Calculated properties

- Mn2FeGe in Ama2: PBEsol formation energy -0.12 eV per atom
- InGaSc2O6 in Cm: MACE-MPA-0+D3(BJ) (machine-learned potential) formation energy -2.78 eV per atom